PBE0-D3(BJ)//ωB97X-D3(BJ) gives the gas-phase dissociative electron attachment e⁻ + P(NEt2)2(OH) → P(NEt2)2 + OH⁻ (remark: not checked against measurements) a thermochemical threshold energy at 0 K of 2.39 eV.

r2SCAN meta-GGA gives cleavage through a sheet of Si on Ru sites in the (110) plane of RuAl (space group Pm-3m) (Si sheet, 1.99 per nm² or 1 per 4 primitive cells of the plane, charge-balanced cell, separation between atomic planes 2.11 Å apart, outermost atoms Ru and Al on either side) (remark: r2SCAN probably overstates the clean faces' magnetism) a traction (at a rigid opening of 0.25 Å) of 25.4 GPa, a traction (at a rigid opening of 0.45 Å) of 32.4 GPa, a traction (at a rigid opening of 0.54 Å) of 32.9 GPa, a traction (at a rigid opening of 0.65 Å) of 32.2 GPa, a traction (at a rigid opening of 0.9 Å) of 27.3 GPa and a traction (at a rigid opening of 1.4 Å) of 15.3 GPa.

optB88-vdW//rev-vdW-DF2 gives CH3N(CH)CH adsorbed on Pt(111) (remark: the same calculation in rev-vdW-DF2 missed its lab check) a formation energy (against CH4(g), NH3(g) and H2(g)) of 2.70 eV.

DD-PBE0 on HSE06 geometries predicts that the C_{O}-Li_{i} complex in alpha-quartz SiO2 (charge 0, spin 1/2, about C1 symmetry, nucleus: O with 2 Si at 1.61 to 1.62 Å, 2.8 Å from the atom with the most spin) has an isotropic ¹⁷O hyperfine coupling a of -4.62 MHz, an axial ¹⁷O hyperfine coupling b (A∥ = a + 2b) of -4.48 MHz, a quadrupole coupling eQVzz/h of ¹⁷O of -5.35 MHz and a net spin on the atom (in its Voronoi cell) of 0.024 electrons.

r2SCAN meta-GGA gives a Ga atom (bonded to 5 O; 3.99 Å from the defect) at an O vacancy (charge +2; the missing O was bonded to 3 Ga; nearest metals Ga at 1.9 Å, Ga at 2.2 Å, Ga at 2.3 Å, Ga at 3.0 Å and Ga at 3.5 Å) in amorphous Ga-Zn oxide (Ga:Zn = 5:1) (remark: such values missed their lab check; a learned potential made the glass) a quadrupole coupling C_Q of ⁷¹Ga of -10.8 MHz and a field-gradient asymmetry η of 0.77.

r2SCAN meta-GGA gives an O atom (neighbours Ga at 1.87 Å (which has 5 O), Ga at 1.89 Å (5 O), In at 2.14 Å (6 O); 2.59 Å from the defect) at an O vacancy holding one H (charge -1; as H on metal; the missing O was bonded to 2 Ga; nearest metals Ga at 1.9 Å, Ga at 2.3 Å, Zn at 2.6 Å, Ga at 2.9 Å and Zn at 3.0 Å) in amorphous In-Ga-Zn-O (In:Ga:Zn = 1:4:1) (remark: such values missed their lab check; a learned potential made the glass; metals trap two of the electrons, and in HSE06 such forms are almost never as stable as charge +1) a quadrupole coupling C_Q of ¹⁷O of 3.88 MHz and a field-gradient asymmetry η of 0.61.

HSE06 on r2SCAN geometries predicts that a Ga atom (bonded to 5 O; 2.79 Å from the defect) at interstitial H (charge -1; as a hydroxyl; nearest metals Ga at 2.3 Å, Ga at 2.8 Å, Ga at 2.8 Å, Ga at 2.8 Å and Ga at 3.2 Å) in amorphous In-Ga oxide (In:Ga = 1:5) (remark: such values missed their lab check; a learned potential made the glass; the structure isn't a minimum in HSE06; metals trap two of the electrons, and in HSE06 such forms are almost never as stable as charge +1) has a quadrupole coupling C_Q of ⁷¹Ga of -10.4 MHz.

r2SCAN with half a core hole predicts that an O atom (neighbours Ga at 1.84 Å (which has 4 O), Ga at 1.84 Å (4 O), Zn at 2.05 Å (4 O); 2.13 Å from the defect) at an O vacancy (charge +2; the missing O was bonded to 1 Ga and 2 Zn; nearest metals Ga at 1.9 Å, Zn at 2.9 Å, Ga at 2.9 Å, Zn at 3.0 Å and Zn at 3.1 Å) in non-crystalline Ga-Zn oxide of metal composition Ga:Zn = 2:1 (spectrum broadened by 1 eV, photon energies calibrated using the experimental ZnO peak) (remark: not checked against measurements; a learned potential made the glass) has a peak cross-section of the O K-edge absorption (1st of 3 peaks) of 0.92 Mb, a peak cross-section of the O K-edge absorption (2nd of 3 peaks) of 1.13 Mb and a peak cross-section of the O K-edge absorption (3rd of 3 peaks) of 0.73 Mb.

r2SCAN meta-GGA predicts that GeTe (space group R3m) (polar rhombohedral structure, in compression along [2-1-10], other stresses relaxed) has a distance between the Ge-Te neighbours that the load stretches most (at 0% compressive strain) of 3.297 Å, a distance between the Ge-Te neighbours that the load stretches most (at 0.8% compressive strain) of 3.299 Å, a distance between the Ge-Te neighbours that the load stretches most (at 2% compressive strain) of 3.314 Å, a distance between the Ge-Te neighbours that the load stretches most (at 4% compressive strain) of 3.358 Å, a distance between the Ge-Te neighbours that the load stretches most (at 6% compressive strain) of 3.431 Å and a distance between the Ge-Te neighbours that the load stretches most (at 8% compressive strain) of 3.496 Å.

HSE06 hybrid DFT predicts that the N_{O}-Vac_{O} complex in tetragonal GeO2 (charge 0, spin 1/2, about C2v symmetry, nucleus: O with 3 Ge at 1.87 to 1.93 Å, 1.87 Å from the atom with the most spin, mean of 4 alike) (remark: this charge is never the stable one) has a net p spin on the atom (in its PAW sphere) of 0.025 electrons.

r2SCAN meta-GGA predicts that the La_{Hf}-Cu_{i} complex in monoclinic HfO2 (space group P2_1/c) (ground-state structure at each charge state q) (remark: not checked against measurements) has a transition level above valence band (+1/0) of 1.90 eV, a pressure coefficient of the transition level's height above the valence band (+1/0) of -23 meV/GPa and a pressure coefficient of the transition level's depth below the conduction band (+1/0) of 28 meV/GPa.

ωB97M-V/SMD//B3LYP-D4 with 12 explicit outer waters and a learned potential's vibrations predicts that the aqueous conversion of [WO(C6H6O7)(OH)(H2O)] (octahedral, doublet, ligand bound by 1 alcohol OH and 2 carboxyl O, protonated at carboxyl O and coordinated alcohol O) to [W(C6H6O7)(OH)3(H2O)] (octahedral, doublet, ligand bound by 1 alcohol O and 1 carboxyl O, protonated at carboxyl O ×2) (balanced by liquid water; ligand, in any protonation state: citrate) (remark: not checked against measurements; unsure by about 10 kJ/mol) has a standard Gibbs energy change at 25 °C of 11.0 kJ/mol.

binary-encounter-Bethe (BEB) theory on Hartree-Fock orbitals with an ωB97M-V threshold predicts that gaseous Fe(CO)4(PF3) (name: tetracarbonyl(trifluorophosphine)iron) (remark: not checked against measurements; its ionization threshold is unsure) has an electron-impact ionization rate coefficient (Maxwellian electrons, kT = 2 eV) of 2.2e-16 m³/s, an electron-impact ionization rate coefficient (Maxwellian electrons, kT = 3 eV) of 1.6e-15 m³/s, an electron-impact ionization rate coefficient (Maxwellian electrons, kT = 5 eV) of 1.1e-14 m³/s and an electron-impact ionization rate coefficient (Maxwellian electrons, kT = 10 eV) of 7.6e-14 m³/s.

harmonic transition-state theory on RPBE//rev-vdW-DF2 gives the reaction Ni(CH2CHCH2)2* → Ni(CH2CHCH2)(CH2CHCH)* + H* on Ni-terminated δ-Ni2Si(100) (axes b < a < c) precovered with 7.6 H per nm² (in-plane cell area 1.05 nm²) (remark: the layer rearranges into a higher form than its reference, and a lower one may exist; may be too fast, as any rise to the separated fragments isn't counted) a log10 of the forward rate constant in s⁻¹ (200 °C) of 3.1, a log10 of the forward rate constant in s⁻¹ (300 °C) of 4.7, a log10 of the forward rate constant in s⁻¹ (400 °C) of 5.8 and a log10 of the reaction probability per collision from the gas (300 °C, if the layer doesn't block it) of -7.9.

RPBE gives an Os adatom on Au(100) (remark: the same calculation in r2SCAN+rVV10 missed its lab check on metal adatoms; the adatom is metastable, as it's lower once it enters or rearranges the surface) an adsorption energy from the free atom (negative if bound) of -3.710 eV.

r2SCAN+rVV10 predicts that a w-Al0.86B0.14N(0001) parallel-plate capacitor (MoSi2(110) plates, shorted, V = 0) (8 cation planes thick, ordered alloy with zigzag chains of the rarer cation, tetragonal MoSi2 strained to fit the film, abrupt single-domain model) (remark: not checked against measurements) has a mean out-of-plane polar cation-anion offset in the bulk of 0.56 Å.

HSE06 on r2SCAN geometries gives an O atom (bonded to 3 Ga at 1.82 to 1.94 Å) in amorphous-phase Ga2O3 (no defects, quench #5) (remark: such values missed their lab check; a learned potential made the glass) a quadrupole coupling C_Q of ¹⁷O of 5.75 MHz.

DD-PBE0 on HSE06 geometries gives Ru_{Zn} in wurtzite ZnO (charge 0, spin 2, about Cs symmetry, nucleus: O with 4 Zn at 1.97 to 1.98 Å, 3.59 Å from the atom with the most spin) an isotropic ¹⁷O hyperfine coupling a of -0.55 MHz, an axial ¹⁷O hyperfine coupling b (A∥ = a + 2b) of -0.33 MHz, a quadrupole coupling eQVzz/h of ¹⁷O of -0.25 MHz and a net spin on the atom (in its Voronoi cell) of 0.004 electrons.

ωB97X-D3(BJ) predicts that the gas-phase ligand exchange RhF6 + In(CH3)3 → Rh(CH3)F5 + In(CH3)2F (remark: a species has a lower, rearranged form; a species is a high-lying quartet, not what would really form) has a Rh-C distance (new bond in the first product) of 2.12 Å, a Rh-C Mayer bond order (new bond in the first product) of 0.80 and a Hirshfeld charge on the Rh in the first product of 0.90 e.

RPBE on r2SCAN geometries gives Pd on Zr's site in amorphous Ru50Zr50 (mean over sites) (remark: not checked against measurements; a learned potential made the glass; some hops end in hardly any well; only 1 site gave a value; sites were chosen for an easy hop of the host's atom) a barrier to hop into a neighbouring Zr vacancy of 0.38 eV.

HSE06 hybrid DFT predicts that a Si dangling bond (backed by two C and one N) with P in place of the Si near the interface of nitrided SiO2 on 4H-SiC(11-20) (0.7 Å into the 4H-SiC from interface 2) (remark: one site in one model; this method missed its lab check) has a transition level above valence band of 4H-SiC (+1/0) of 0.58 eV.

r2SCAN+rVV10 predicts that isolated W_ad on Rh(111) (biaxial tension, ε = 1.5%) (remark: this method missed its lab check on metal adatoms; the slab's magnetism may be an artefact) has an adsorption energy from the free atom (negative if bound) of -6.541 eV.

LDA on rescaled PBEsol geometries gives the step along [010] on the (100) surface of W (space group Im-3m) (non-reconstructed (701) vicinal slab, 1 ML step height, 11.1 Å terrace width) (remark: the same calculation in r2SCAN+rVV10 missed its lab check; not converged with the slab's thickness or the k-mesh; the unreconstructed terrace may be unstable against steps) a step formation energy per period of -36 meV and a step formation energy per length of -11.5 meV/Å.

r2SCAN meta-GGA gives interstitial Cl in amorphous In-Ga-Zn oxide (In:Ga:Zn = 1:2:1) (at a site where it rests at charge -1 as a chloride ion, with Cl bonded to Ga at 2.39 Å, Zn at 2.43 Å, Fermi level at the conduction band minimum, against ½Cl2) (remark: a learned potential made the glass; not checked against measurements; one site in one model; includes a lasting rearrangement of the glass) a formation energy (charge -1) of -0.75 eV.